{"compound": "low-cristobalite SiO2(101) with 4.9 single silanol groups per square nanometre", "system": "reaction Hf-O-H* + ZrCl4 → Hf-O-ZrCl3* + HCl (next cycle's ligand exchange; following O-H* + HfCl4 → O-HfCl3* + HCl and then O-HfCl3* + H2O → O-HfCl2(OH)* + HCl and then O-HfCl2(OH)* + H2O → O-HfCl(OH)2* + HCl and then O-HfCl(OH)2* + H2O → O-Hf(OH)3* + HCl; the grafted Hf is bonded to one O and one OH of the surface), periodic surface cell, 1.63 nm²", "method": "transition-state theory on r2SCAN+rVV10", "remark": "this method missed its lab check on barriers; a lower path may exist; the products lie above the transition state", "log10 of the rate constant of crossing the barrier in s⁻¹ (from the adsorbed state, 100 °C)": -2.3, "log10 of the rate constant of crossing the barrier in s⁻¹ (from the adsorbed state, 200 °C)": 0.9, "log10 of the rate constant of crossing the barrier in s⁻¹ (from the adsorbed state, 300 °C)": 2.9, "log10 of the rate constant of crossing the barrier in s⁻¹ (from the adsorbed state, 400 °C)": 4.4}